First-principles data

ZnScInSSe3 [P1, #1] was studied in HSE, where its E_f equals -1.08 eV atom⁻¹.
Ti2Rh2BiAs [P-4m2, #115] was studied in HSE, where its E_f equals -0.91 eV atom⁻¹.